DFT results

crystal	symmetry	system	method	calculated direct gap Eg,dir [eV]
GaBP2	R3m	-2% isotropic strain within the (0001) plane	HSE06@PBE	2.190